With r²SCAN, we obtain for a H interstitial next to an O interstitial (H_i–O_i) in germanium (at the measured lattice, charge +1, C2 symmetry) a bond length O-H (at the defect, 64-site cell, one k-point) of 0.976 Å and a net spin moment of 0 μB.

With r2SCAN+rVV10, we obtain for an O atom (bonded to 2 H, and to Mo of the surface) of intact adsorbed H2O on clean Mo(110) surface (coverage 0.89 per nm²) (remark: at best metastable, as a reacted form is lower) a bond length O-H of 0.97 Å, a bond length O-Mo (to the surface) of 2.29 Å and a height above the adsorbate-free surface's top heavy atom of 2.4 Å.

Calculations on a surface O atom (bonded to H and 2 Al; donating an H bond to O; 2.5 Å below the adsorbate-free surface's top heavy atom) beside reacted CF3COOH (split into C2F3O2 (on Al) and H (on O)) on OH-terminated amorphous Al2O3 (7.2 OH nm⁻²) (coverage 0.90 per nm²) with r2SCAN+rVV10 (remark: one small patch, and a learned potential made the glass; the surface is metastable, as it has a lower form; other products may be lower) yield a bond length O-H of 1.02 Å, a shortest bond length O-Al of 1.80 Å, a longest bond length O-Al of 1.81 Å and a hydrogen-bond length from H to its acceptor (donated to O) of 1.61 Å.

Calculations on an O atom (in C2H7HfNO; bonded to H and Hf) of the adsorbed product of the step (O)2Hf(NMe2)2* + H2O → (O)2Hf(NMe2)(OH)* + HNMe2 (earlier: Hf(NMe2)4 binds at O-H and loses NMe2 as HNMe2, then the grafted group loses NMe2 as HNMe2 to another O-H) on HfO2(-111) (monoclinic, hydroxylated, 2.3 terminal OH nm⁻² + 2.3 bridging OH nm⁻²) (coverage 0.76 per nm²) with r2SCAN+rVV10 (remark: the product may have lower forms) yield a bond length O-H of 0.95 Å, a bond length O-Hf of 1.94 Å and a height above the adsorbate-free surface's top heavy atom of 2.4 Å.

Calculations on an O atom (in C5H8InO3; bonded to H and In; accepting an H bond from O) of the adsorbed product of the step O-In(acac)2* + H2O → O-In(OH)(acac)* + Hacac (earlier: In(acac)3 binds at O-H and loses acac as Hacac) on OH-terminated amorphous InGaZnO4 (6.9 OH nm⁻²) (coverage 0.86 per nm²) with r2SCAN+rVV10 (remark: one small patch, and a learned potential made the glass; the surface is metastable, as it has a lower form; the product may have lower forms) yield a bond length O-H of 0.96 Å, a bond length O-In of 2.02 Å, a hydrogen-bond length from H to its acceptor (accepted from O) of 2.02 Å and a height above the adsorbate-free surface's top heavy atom of 2.3 Å.

Calculations on a surface O atom (bonded to H and Si, and to Hf of the adsorbate; level with the adsorbate-free surface's top heavy atom) beside the adsorbed product of the step O-H* + HfCp(NMe2)3 → O-Hf(NMe2)3* + CpH on low-cristobalite SiO2 (101) facet terminated by single silanols at 4.9/nm² (coverage 0.61 per nm²) with r2SCAN+rVV10 (remark: the product may have lower forms) yield a bond length O-H of 0.97 Å, a bond length O-Si of 1.65 Å and a bond length O-Hf (to the adsorbate) of 2.54 Å.

With r2SCAN+rVV10, we obtain for a surface O atom (bonded to H and 2 In; level with the surface's top heavy atom; one of 3 alike) of hydroxylated cubic bixbyite In2O3(111) (3.4 bridging OH/nm²) a bond length O-H of 0.96 Å, a shortest bond length O-In of 2.24 Å and a longest bond length O-In of 2.29 Å.

With r2SCAN+rVV10, we obtain for an O atom (bonded to H and C) of intact adsorbed EtCOOH on adsorbate-free (111) surface of CoSi2 with Si/Co/Si as its top three atomic layers (coverage 0.91 per nm²) (remark: at best metastable, as a reacted form is lower) a bond length O-H of 1.03 Å, a bond length O-C of 1.29 Å and a height above the adsorbate-free surface's top heavy atom of 2.6 Å.